Computed values

When the N–Hf complex (NO–HfLa) in hexagonal La₂O₃ in P-3m1, No. 164 (charge +1, spin 1/2, on the O site with 6 La at a mean 2.73 Å, about C1 symmetry, nucleus: La with 6 O at 2.36 to 2.77 Å and 1 N at 2.65 Å, 2.65 Å from the atom with the most spin) is calculated with HSE06 (remark: this charge is never the stable one; the isotropic part lacks core polarization), the ¹³⁹La isotropic hyperfine coupling constant is 142 MHz and the ¹³⁹La dipolar hyperfine term A_dip (A∥ = A_iso + 2A_dip) is 40.1 MHz. When the W–La complex (WHf–LaHf) in monoclinic HfO₂ in P2₁/c, No. 14 (charge -2, spin 3/2, about C1 symmetry, nucleus: La with 7 O at 2.24 to 2.48 Å, part of the defect, 3.83 Å from the atom with the most spin) is calculated with DD-PBE0 on HSE06 geometries (remark: hardly checked against measurements for such a metal; the isotropic part lacks core polarization), the ¹³⁹La isotropic hyperfine coupling constant is 3.47 MHz and the ¹³⁹La dipolar hyperfine term A_dip (A∥ = A_iso + 2A_dip) is -0.41 MHz. We ran PBEsol on HSE06 geometries on the W–La complex (WHf–LaZr) in ZrHfO₄ in Pc, No. 7 (polar orthorhombic phase, Hf and Zr in alternate (001) planes, charge -1, spin 1, about C1 symmetry, nucleus: La with 8 O at 2.24 to 2.90 Å, part of the defect, 3.76 Å from the atom with the most spin) (remark: hardly checked against measurements for such a metal; the isotropic part lacks core polarization) and found that its ¹³⁹La isotropic hyperfine coupling constant is 0.01 MHz and its ¹³⁹La dipolar hyperfine term A_dip (A∥ = A_iso + 2A_dip) is -0.69 MHz.